We ran transition-state theory on rev-vdW-DF2//r2SCAN+rVV10 on the reaction N-H* + Ru(dmbd)(CO)3 → N-Ru(CO)3(dmbd·H)* (Ru(dmbd)(CO)3 = tricarbonyl(2,3-dimethylbutadiene)ruthenium) on amorphous Si3N4 with 4.3 NH2 and 4.3 NH per nm² (1.16 nm² cell, gas at 10 Pa) (remark: this method missed its lab check on sticking probabilities; a lower path may exist; its edge-sharing tetrahedra may be unusually reactive; one patch of a glass that a learned potential made; the product can fall back, so it assumes a further step that takes 1 s; the slab has a lower form; with estimated vibrations) and found that its common logarithm of the net per-site reaction rate in s⁻¹ at 150 °C, competition from other reactions ignored is -21.2, its common logarithm of the net per-site reaction rate in s⁻¹ at 250 °C, competition from other reactions ignored is -19.8, its common logarithm of the net per-site reaction rate in s⁻¹ at 350 °C, competition from other reactions ignored is -18.7 and its common logarithm of the net per-site reaction rate in s⁻¹ at 450 °C, competition from other reactions ignored is -18.0.
We ran transition-state theory on optB88-vdW//r2SCAN+rVV10 on the reaction SiH3Me → SiH2Me* + H* (opening one of the surface's Si-O bonds; SiH3Me = methylsilane) on dried amorphous SiO2, with strained, exposed Si and 1.4 free OH per nm² (1.45 nm² cell, gas at 10 Pa) (remark: r2SCAN+rVV10 missed its lab check on sticking probabilities; one patch of a glass that a learned potential made; the product can fall back, so it assumes a further step that takes 1 s; the slab has a lower form) and found that its common logarithm of the net per-site reaction rate in s⁻¹ at 150 °C, competition from other reactions ignored is 1.3, its common logarithm of the net per-site reaction rate in s⁻¹ at 250 °C, competition from other reactions ignored is 1.0, its common logarithm of the net per-site reaction rate in s⁻¹ at 350 °C, competition from other reactions ignored is 0.4 and its common logarithm of the net per-site reaction rate in s⁻¹ at 450 °C, competition from other reactions ignored is -1.2.
When the reaction N-H* + SiMe3(NMe2) → N-SiMe3* + HNMe2 (SiMe3(NMe2) = (dimethylamino)trimethylsilane) on aminated m-HfO2(001) with 3.8 bridging NH2/nm² and 3.8 bridging OH/nm² (1.06 nm² surface unit cell, gas-phase pressure of 10 Pa) is calculated with transition-state theory on ωB97M-V//r2SCAN+rVV10 (remark: r2SCAN+rVV10 missed its lab check on sticking probabilities; a lower path may exist; the slab has a lower form), the common logarithm of the net per-site reaction rate in s⁻¹ at 150 °C, competition from other reactions ignored is -13.1, the common logarithm of the net per-site reaction rate in s⁻¹ at 250 °C, competition from other reactions ignored is -11.1, the common logarithm of the net per-site reaction rate in s⁻¹ at 350 °C, competition from other reactions ignored is -9.7 and the common logarithm of the net per-site reaction rate in s⁻¹ at 450 °C, competition from other reactions ignored is -8.7.
We ran transition-state theory on optB88-vdW//r2SCAN+rVV10 on the reaction Hf(NMe2)4 → C8H23HfN4* + H* (by C-H scission; Hf(NMe2)4 = tetrakis(dimethylamido)hafnium) at a full inhibitor layer of pyridine (bound by pyridine → C5H4N* + ½ H2; 4.7 per nm²) on W (110), bare (1.48 nm² surface unit cell, gas-phase pressure of 10 Pa) (remark: not checked against measurements; assumes that the H is carried off; the inhibitors move aside, over an unknown barrier; with estimated vibrations) and found that its common logarithm of the net per-site reaction rate in s⁻¹ at 150 °C, competition from other reactions ignored is -23.8, its common logarithm of the net per-site reaction rate in s⁻¹ at 250 °C, competition from other reactions ignored is -20.5 and its common logarithm of the net per-site reaction rate in s⁻¹ at 350 °C, competition from other reactions ignored is -18.3.
When the reaction O-H* + MoO2Cl2 → O-MoO2Cl* + HCl at a full inhibitor layer of 1,2,4-triazole (bound by triazole + OH* → C2H2N3* + H2O; 2.7 per nm²), less one molecule per cell, on non-crystalline Al2O3 with 7.2 surface OH groups per square nanometer (1.11 nm² surface unit cell, gas-phase pressure of 10 Pa) is calculated with transition-state theory on r2SCAN+rVV10 (remark: not checked against measurements; one patch of a glass that a learned potential made; the slab has a lower form; with estimated vibrations), the common logarithm of the net per-site reaction rate in s⁻¹ at 250 °C, competition from other reactions ignored is 4.2, the common logarithm of the net per-site reaction rate in s⁻¹ at 400 °C, competition from other reactions ignored is 4.2 and the common logarithm of the net per-site reaction rate in s⁻¹ at 550 °C, competition from other reactions ignored is 4.1.
We ran transition-state theory on optB88-vdW//r2SCAN+rVV10 on the reaction HfI4 → HfI3* + I* at a full inhibitor layer of pyridine (bound by pyridine → pyridine*; 2.5 per nm²), less one molecule per cell, on bare Ru(0001) (1.57 nm² cell, gas at 10 Pa) (remark: not checked against measurements; other bonds change too; the inhibitors move aside, over an unknown barrier; the product can fall back, so it assumes a further step that takes 1 s; with estimated vibrations) and found that its common logarithm of the net per-site reaction rate in s⁻¹ at 150 °C, competition from other reactions ignored is -1.2, its common logarithm of the net per-site reaction rate in s⁻¹ at 250 °C, competition from other reactions ignored is -0.9 and its common logarithm of the net per-site reaction rate in s⁻¹ at 350 °C, competition from other reactions ignored is -0.6.
When the reaction MoO2Br2 → MoOBr2* + O* at a full inhibitor layer of acetylacetone (enol) (bound by Hacac → C5H7O2* + ½ H2; 3.3 per nm²) on Mo (110), bare (1.54 nm² surface unit cell, gas-phase pressure of 10 Pa) is calculated with transition-state theory on r2SCAN+rVV10 (remark: not checked against measurements; from a constrained structure, not a true saddle; the adsorbed precursor is ionized, so this holds only at about one per cell; the product can fall back, so it assumes a further step that takes 1 s; the top may be a constrained point on the way into the layer; with estimated vibrations), the common logarithm of the net per-site reaction rate in s⁻¹ at 250 °C, competition from other reactions ignored is 1.4, the common logarithm of the net per-site reaction rate in s⁻¹ at 400 °C, competition from other reactions ignored is -1.8 and the common logarithm of the net per-site reaction rate in s⁻¹ at 550 °C, competition from other reactions ignored is -4.1.